Calculations on the In5Bi3(310) surface (I4/mcm, No. 140) with r2SCAN+rVV10 yield a work function of 4.17 eV.

With r2SCAN+rVV10, we obtain for FeIrBr6 (P-31c, No. 163) a largest atomic moment of 3.89 μB, a magnetisation of 0.00 T and a lead of parallel spins over the best other order of -10 meV per magnetic atom.

With r2SCAN, we obtain for the monoclinic Sr2ZnWO6(10-2) surface a surface energy of 1.11 J/m2.

Calculations on the wurtzite-stannite Li2CdGeS4(010) surface with band alignment (HSE06, as a correction to r2SCAN+rVV10) yield a limiting barrier from InP by HSE06 of 0.97 eV, a barrier for holes from InP by HSE06 at the most stable face of 1.11 eV and a barrier for electrons from InP by HSE06 at the most stable face of 0.97 eV.